Computed values

1. SiO2/Si3N4 stack, Si dangling bond (backed by two N and one O) with added Br (charge 0; 0.2 Å into the amorphous SiO2 from the interface; nearest its centre are Br at 1.1 Å, Si at 1.1 Å and N at 2.2 Å) in a stack: PBEsol on HSE06 geometries (remark: atoms' shifts narrowly missed their lab check; one small model of the interface) initial-state Si 2p BE with the defect minus that without it, for one atom 1.1 Å from the defect center 0.77 eV, initial-state N 1s BE with the defect minus that without it, for one atom 2.2 Å from the defect center 0.01 eV, initial-state N 1s BE with the defect minus that without it, for one atom 2.3 Å from the defect center 0.09 eV, initial-state O 1s BE with the defect minus that without it, for one atom 2.4 Å from the defect center 0.33 eV, initial-state Si 2p BE with the defect minus that without it, for one atom 2.7 Å from the defect center 0.08 eV, initial-state O 1s BE with the defect minus that without it, for one atom 2.9 Å from the defect center 0.00 eV
2. Hf0.5Zr0.5O2/SiO2 (IL)/Si(001), O vacancy (charge 0; 0.1 Å into the amorphous Hf0.5Zr0.5O2 from the SiO2/Hf0.5Zr0.5O2 interface nearest the channel's lower face; nearest its centre are Si at 1.3 Å, Zr at 2.0 Å and O at 2.4 Å) in a stack: PBEsol on HSE06 geometries (remark: atoms' shifts narrowly missed their lab check; one small model of the interface) initial-state Si 2p BE with the defect minus that without it, for one atom 1.3 Å from the defect center -0.53 eV, initial-state Zr 3d BE with the defect minus that without it, for one atom 2.0 Å from the defect center 0.32 eV, initial-state O 1s BE with the defect minus that without it, for one atom 2.4 Å from the defect center -0.35 eV, initial-state O 1s BE with the defect minus that without it, for one atom 2.6 Å from the defect center -0.24 eV, initial-state O 1s BE shift due to the defect for the atom with the lower of 2 distinct values 2.7 Å from its center -0.31 eV, initial-state O 1s BE shift due to the defect for the atom with the higher of 2 distinct values 2.7 Å from its center 0.08 eV
3. SiO2 on Si(001) (model 3), Si vacancy with added 4 H (charge 0; 3.4 Å into the Si from the interface; nearest its centre are H at 1.1 Å, H at 1.2 Å and H at 1.2 Å) in a stack: PBEsol on HSE06 geometries (remark: atoms' shifts narrowly missed their lab check; one small model of the interface) initial-state Si 2p BE with the defect minus that without it, for one atom 4.4 Å from the defect center 0.03 eV, initial-state O 1s BE with the defect minus that without it, for one atom 4.5 Å from the defect center 0.01 eV
4. Si3N4 on Si(001), interstitial H (charge +1; 0.4 Å into the Si from the interface; nearest its centre are H at 0.0 Å, N at 1.0 Å and Si at 2.3 Å) in a stack: PBEsol on HSE06 geometries (remark: atoms' shifts narrowly missed their lab check; one small model of the interface) initial-state Si 2p BE shift due to the defect for the atom with the higher of 2 distinct values 2.9 Å from its center 0.40 eV, initial-state N 1s BE with the defect minus that without it, for one atom 3.0 Å from the defect center 0.45 eV, initial-state contribution to the defect-induced Si 2p binding-energy shift ΔEB, averaged over 2 atoms 3.2 Å from the defect center (algebraically lower of 2 distinct shifts at that distance) 0.30 eV, initial-state Si 2p BE shift due to the defect for the atom with the higher of 2 distinct values 3.2 Å from its center 0.37 eV, initial-state N 1s BE with the defect minus that without it, for one atom 3.3 Å from the defect center 0.46 eV, initial-state Si 2p BE with the defect minus that without it, for one atom 3.4 Å from the defect center 0.30 eV
5. Si4O5N2 on Si(001), Si dangling bond (backed by three Si, a centre of the Pb family) with N in place of the Si (charge 0; 0.8 Å into the Si from the interface; nearest its centre are N at 0.0 Å, Si at 1.8 Å and Si at 1.8 Å) in a stack: PBEsol on HSE06 geometries (remark: atoms' shifts narrowly missed their lab check; one small model of the interface) initial-state Si 2p BE with the defect minus that without it, for one atom 3.9 Å from the defect center 0.00 eV
6. a-Al2O3/a-SiO2 stack, interstitial O (charge -2; 0.4 Å into the amorphous SiO2 from the interface; nearest its centre are O at 0.0 Å, Si at 1.7 Å and Al at 1.9 Å) in a stack: PBEsol on HSE06 geometries (remark: atoms' shifts narrowly missed their lab check; one small model of the interface; includes a wider rearrangement of the stack; atoms move off their sites; a lower structure may be missing) initial-state Si 2p BE with the defect minus that without it, for one atom 1.7 Å from the defect center -0.73 eV, initial-state Al 2p BE with the defect minus that without it, for one atom 1.9 Å from the defect center -1.20 eV, initial-state Si 2p BE with the defect minus that without it, for one atom 2.0 Å from the defect center -0.96 eV, initial-state O 1s BE with the defect minus that without it, for one atom 2.3 Å from the defect center -1.57 eV, initial-state O 1s BE with the defect minus that without it, for one atom 2.5 Å from the defect center -1.26 eV, initial-state O 1s BE with the defect minus that without it, for one atom 2.6 Å from the defect center -0.88 eV
7. SiO2/Si0.5Ge0.5(001) strained to Si, O vacancy (charge 0; 4.5 Å into the amorphous SiO2 from the interface; nearest its centre are Si at 1.3 Å, Si at 1.3 Å and O at 2.2 Å) in a stack: PBEsol on HSE06 geometries (remark: atoms' shifts narrowly missed their lab check; one small model of the interface; the alloy is an ordered stand-in) defect-induced Si 2p core-level binding energy shift (initial-state approximation, mean of 2 atoms at 1.3 Å from the defect centre) 0.01 eV, initial-state O 1s BE with the defect minus that without it, for one atom 2.2 Å from the defect center 0.09 eV, initial-state O 1s BE shift due to the defect for the atom with the lower of 2 distinct values 2.4 Å from its center 0.04 eV, initial-state O 1s BE shift due to the defect for the atom with the higher of 2 distinct values 2.4 Å from its center 0.14 eV, defect-induced O 1s core-level binding energy shift (initial-state approximation, mean of 2 atoms at 2.5 Å from the defect centre) 0.01 eV, initial-state O 1s BE with the defect minus that without it, for one atom 2.6 Å from the defect center 0.04 eV
8. a-SiO2/a-InGaZnO4 stack, O vacancy with added N (charge -1; at the interface; nearest its centre are N at 0.0 Å, Si at 1.7 Å and Ga at 1.9 Å) in a stack: PBEsol on HSE06 geometries (remark: atoms' shifts narrowly missed their lab check; one small model of the interface; includes a wider rearrangement of the stack) initial-state Si 2p BE with the defect minus that without it, for one atom 1.7 Å from the defect center -0.04 eV, initial-state Ga 2p BE with the defect minus that without it, for one atom 1.9 Å from the defect center -0.35 eV, initial-state Zn 2p BE with the defect minus that without it, for one atom 2.0 Å from the defect center -0.04 eV, initial-state In 3d BE with the defect minus that without it, for one atom 2.2 Å from the defect center 0.06 eV, initial-state ΔBE(O 1s) due to the defect (single atom, 3rd highest ΔBE of 3 site types 2.8 Å from defect center) -0.27 eV, initial-state defect-induced O 1s BE shift (mean of 2 atoms, 2.8 Å from the defect's centre, 2nd highest of 3 sorts there) -0.19 eV
9. SiO2 on Si0.75Ge0.25(110) strained to Si, Si dangling bond (backed by two Si and one Ge) with added F (charge 0; 0.3 Å into the Si0.75Ge0.25 from the interface; nearest its centre are F at 0.8 Å, Si at 0.8 Å and Si at 2.6 Å) in a stack: PBEsol on HSE06 geometries (remark: atoms' shifts narrowly missed their lab check; one small model of the interface) initial-state Si 2p BE with the defect minus that without it, for one atom 3.9 Å from the defect center -0.02 eV, initial-state Si 2p BE with the defect minus that without it, for one atom 4.4 Å from the defect center 0.03 eV
10. Si3N4 on the polar faces of GaN, Si dangling bond (backed by three N) (charge -1; 5.2 Å into the amorphous Si3N4 from the interface at the N face (000-1) of GaN; nearest its centre are Si at 0.0 Å, N at 1.8 Å and N at 1.8 Å) in a stack: PBEsol on HSE06 geometries (remark: atoms' shifts narrowly missed their lab check; one small model of the interface) initial-state Si 2p BE with the defect minus that without it, for one atom 0.0 Å from the defect center -1.24 eV, defect-induced N 1s core-level binding energy shift (initial-state approximation, mean of 2 atoms at 1.8 Å from the defect centre) -0.70 eV, initial-state N 1s BE with the defect minus that without it, for one atom 1.9 Å from the defect center -1.04 eV, initial-state Si 2p BE with the defect minus that without it, for one atom 2.5 Å from the defect center -0.61 eV, initial-state Si 2p BE with the defect minus that without it, for one atom 2.7 Å from the defect center -0.50 eV, initial-state Si 2p BE with the defect minus that without it, for one atom 2.9 Å from the defect center -0.56 eV